Simulation summary

Calculations on V5Fe10Ga4Ge [I4/m] with r2SCAN meta-GGA yield a net spin moment of 0.00 μ_B/atom.

Calculations on TiSiO4 [I4_1/a] with r2SCAN meta-GGA yield a net spin moment of 0.00 μ_B/atom.